DFT results

| crystal | system | method | remark | result |
|---|---|---|---|---|
| As vacancy near the Al2O3/Ga-terminated GaAs(001) interface | 7.6 Å from interface 1 toward the GaAs bulk, top cation-terminated (001) GaAs/Al2O3 boundary, bonds to 4 Ga | HSE | one site in one model; this method missed its lab check | isotropic 69Ga hyperfine splitting constant of the atom bearing the most spin density, in the +2 charge state 421.9 MHz |
| oxygen vacancy with an added fluorine atom near the interface of Al2O3 deposited on In0.5Ga0.5As(110) | within the amorphous Al2O3 network, 0.3 Å beyond interface 1, where the upper (110) surface of In0.5Ga0.5As joins it | HSE | one site in one model; this method missed its lab check | isotropic 69Ga hyperfine splitting constant of the atom bearing the most spin density, in the 0 charge state 1070.4 MHz |